Simulation summary

With r2SCAN, we obtain for Al2 Ge1 Pt1 Sr1 (I4mm) a plasma frequency of 4.60 eV, a rms Fermi velocity of 7.52 ×10⁵ m/s, a resistivity times mean free path of 18.1 ×10⁻¹⁶ Ω m², a lowest plasma frequency of 3.72 eV, a highest plasma frequency of 4.99 eV and a resistivity times mean free path along best axis of 15.8 ×10⁻¹⁶ Ω m².
Calculations on In4 Ni1 Pr1 (Cmcm) with r2SCAN yield a plasma frequency of 4.08 eV, a rms Fermi velocity of 6.22 ×10⁵ m/s, a resistivity times mean free path of 20.1 ×10⁻¹⁶ Ω m², a lowest plasma frequency of 3.10 eV, a highest plasma frequency of 4.74 eV and a resistivity times mean free path along best axis of 15.6 ×10⁻¹⁶ Ω m².
Calculations on C1 Se3 Y4 (I4/mmm) with r2SCAN yield a plasma frequency of 4.15 eV, a rms Fermi velocity of 6.40 ×10⁵ m/s, a resistivity times mean free path of 19.4 ×10⁻¹⁶ Ω m², a lowest plasma frequency of 3.48 eV, a highest plasma frequency of 4.45 eV and a resistivity times mean free path along best axis of 17.3 ×10⁻¹⁶ Ω m².
With r2SCAN, we obtain for As1 Ca2 Pd3 (R-3m) a plasma frequency of 4.74 eV, a rms Fermi velocity of 6.42 ×10⁵ m/s, a resistivity times mean free path of 15.3 ×10⁻¹⁶ Ω m², a lowest plasma frequency of 3.92 eV, a highest plasma frequency of 6.06 eV and a resistivity times mean free path along best axis of 10.5 ×10⁻¹⁶ Ω m².
With r2SCAN+rVV10, we obtain for La4P3F (Cmmm) a plasma frequency of 3.30 eV, a rms Fermi velocity of 5.18 ×10⁵ m/s, a resistivity times mean free path of 24.8 ×10⁻¹⁶ Ω m², a lowest plasma frequency of 3.17 eV, a highest plasma frequency of 3.48 eV and a resistivity times mean free path along best axis of 23.3 ×10⁻¹⁶ Ω m².
Calculations on Cd3 Pb3 Th2 (Pmmm) with r2SCAN yield a plasma frequency of 5.00 eV, a rms Fermi velocity of 6.94 ×10⁵ m/s, a resistivity times mean free path of 14.8 ×10⁻¹⁶ Ω m², a lowest plasma frequency of 4.83 eV, a highest plasma frequency of 5.22 eV and a resistivity times mean free path along best axis of 13.8 ×10⁻¹⁶ Ω m².
With r2SCAN, we obtain for Zr4RhCu (I422) a plasma frequency of 2.77 eV, a rms Fermi velocity of 2.26 ×10⁵ m/s, a resistivity times mean free path of 15.9 ×10⁻¹⁶ Ω m², a lowest plasma frequency of 2.74 eV, a highest plasma frequency of 2.82 eV and a resistivity times mean free path along best axis of 14.7 ×10⁻¹⁶ Ω m².
With r2SCAN, we obtain for Fe1 Ga1 Mn4 (C2/m) a plasma frequency of 3.30 eV, a rms Fermi velocity of 3.95 ×10⁵ m/s, a resistivity times mean free path of 19.8 ×10⁻¹⁶ Ω m², a lowest plasma frequency of 1.01 eV, a highest plasma frequency of 4.00 eV and a resistivity times mean free path along best axis of 13.8 ×10⁻¹⁶ Ω m².
Calculations on Al2 Br8 Rb1 (C2/m) with r2SCAN+rVV10 yield a plasma frequency of 1.91 eV, a rms Fermi velocity of 4.03 ×10⁵ m/s, a resistivity times mean free path of 54.5 ×10⁻¹⁶ Ω m², a lowest plasma frequency of 0.04 eV, a highest plasma frequency of 3.31 eV and a resistivity times mean free path along best axis of 18.2 ×10⁻¹⁶ Ω m².
With r2SCAN, we obtain for Pd12PtSb3 (P4/mmm) a plasma frequency of 2.38 eV, a rms Fermi velocity of 3.56 ×10⁵ m/s, a resistivity times mean free path of 32.5 ×10⁻¹⁶ Ω m², a lowest plasma frequency of 2.04 eV, a highest plasma frequency of 2.54 eV and a resistivity times mean free path along best axis of 28.5 ×10⁻¹⁶ Ω m².
Calculations on Ga2 Y1 Zn3 (Immm) with r2SCAN yield a plasma frequency of 3.82 eV, a rms Fermi velocity of 6.77 ×10⁵ m/s, a resistivity times mean free path of 25.5 ×10⁻¹⁶ Ω m², a lowest plasma frequency of 3.32 eV, a highest plasma frequency of 4.18 eV and a resistivity times mean free path along best axis of 20.4 ×10⁻¹⁶ Ω m².
With r2SCAN, we obtain for Ag1 Mg8 Zn2 (Immm) a plasma frequency of 5.84 eV, a rms Fermi velocity of 9.56 ×10⁵ m/s, a resistivity times mean free path of 14.7 ×10⁻¹⁶ Ω m², a lowest plasma frequency of 5.60 eV, a highest plasma frequency of 6.06 eV and a resistivity times mean free path along best axis of 14.0 ×10⁻¹⁶ Ω m².
With r2SCAN, we obtain for Pt2 Si2 Zn1 (C2/m) a plasma frequency of 4.44 eV, a rms Fermi velocity of 6.72 ×10⁵ m/s, a resistivity times mean free path of 17.7 ×10⁻¹⁶ Ω m², a lowest plasma frequency of 4.04 eV, a highest plasma frequency of 4.76 eV and a resistivity times mean free path along best axis of 15.5 ×10⁻¹⁶ Ω m².
With r2SCAN, we obtain for B1 Rh2 (Fdd2) a plasma frequency of 3.17 eV, a rms Fermi velocity of 2.30 ×10⁵ m/s, a resistivity times mean free path of 12.8 ×10⁻¹⁶ Ω m², a lowest plasma frequency of 2.85 eV, a highest plasma frequency of 3.40 eV and a resistivity times mean free path along best axis of 12.0 ×10⁻¹⁶ Ω m².
With r2SCAN, we obtain for As1 In1 Rh2 (P2<sub>1</sub>/c) a plasma frequency of 3.34 eV, a rms Fermi velocity of 4.12 ×10⁵ m/s, a resistivity times mean free path of 20.0 ×10⁻¹⁶ Ω m², a lowest plasma frequency of 2.25 eV, a highest plasma frequency of 4.44 eV and a resistivity times mean free path along best axis of 12.0 ×10⁻¹⁶ Ω m².
Calculations on Ni3 Pt4 W1 (I4/mmm) with r2SCAN yield a plasma frequency of 3.11 eV, a rms Fermi velocity of 2.28 ×10⁵ m/s, a resistivity times mean free path of 13.5 ×10⁻¹⁶ Ω m², a lowest plasma frequency of 2.58 eV, a highest plasma frequency of 3.34 eV and a resistivity times mean free path along best axis of 11.6 ×10⁻¹⁶ Ω m².
Calculations on Co1 Pd2 Sn4 (R-3m) with r2SCAN yield a plasma frequency of 3.82 eV, a rms Fermi velocity of 5.18 ×10⁵ m/s, a resistivity times mean free path of 19.0 ×10⁻¹⁶ Ω m², a lowest plasma frequency of 2.27 eV, a highest plasma frequency of 4.39 eV and a resistivity times mean free path along best axis of 14.7 ×10⁻¹⁶ Ω m².
Calculations on Al1 Y3 Zn1 (Cmcm) with r2SCAN yield a plasma frequency of 1.74 eV, a rms Fermi velocity of 2.15 ×10⁵ m/s, a resistivity times mean free path of 39.5 ×10⁻¹⁶ Ω m², a lowest plasma frequency of 1.51 eV, a highest plasma frequency of 2.02 eV and a resistivity times mean free path along best axis of 32.8 ×10⁻¹⁶ Ω m².
Calculations on Al3 Ba2 Mg1 Zn4 (P-4m2) with r2SCAN yield a plasma frequency of 4.50 eV, a rms Fermi velocity of 6.51 ×10⁵ m/s, a resistivity times mean free path of 16.5 ×10⁻¹⁶ Ω m², a lowest plasma frequency of 4.16 eV, a highest plasma frequency of 4.66 eV and a resistivity times mean free path along best axis of 15.0 ×10⁻¹⁶ Ω m².
With r2SCAN, we obtain for Ti3SiC2 (P63/mmc) a plasma frequency of 4.35 eV, a rms Fermi velocity of 4.87 ×10⁵ m/s, a resistivity times mean free path of 15.1 ×10⁻¹⁶ Ω m², a lowest plasma frequency of 4.22 eV, a highest plasma frequency of 4.42 eV and a resistivity times mean free path along best axis of 14.4 ×10⁻¹⁶ Ω m².
With r2SCAN, we obtain for Ga1 P3 Pt7 Sr2 (I-4m2) a plasma frequency of 2.31 eV, a rms Fermi velocity of 3.34 ×10⁵ m/s, a resistivity times mean free path of 32.5 ×10⁻¹⁶ Ω m², a lowest plasma frequency of 0.55 eV, a highest plasma frequency of 2.80 eV and a resistivity times mean free path along best axis of 22.3 ×10⁻¹⁶ Ω m².
Calculations on As3 Ge1 La2 Pd4 (P-4m2) with r2SCAN yield a plasma frequency of 3.65 eV, a rms Fermi velocity of 5.10 ×10⁵ m/s, a resistivity times mean free path of 20.6 ×10⁻¹⁶ Ω m², a lowest plasma frequency of 2.62 eV, a highest plasma frequency of 4.07 eV and a resistivity times mean free path along best axis of 16.4 ×10⁻¹⁶ Ω m².
Calculations on As3 Zr4 (I-43d) with r2SCAN yield a plasma frequency of 3.00 eV, a rms Fermi velocity of 3.34 ×10⁵ m/s and a resistivity times mean free path of 19.0 ×10⁻¹⁶ Ω m².
With r2SCAN, we obtain for Pt4 Sr1 Y1 (F-43m) a plasma frequency of 4.68 eV, a rms Fermi velocity of 4.84 ×10⁵ m/s and a resistivity times mean free path of 11.7 ×10⁻¹⁶ Ω m².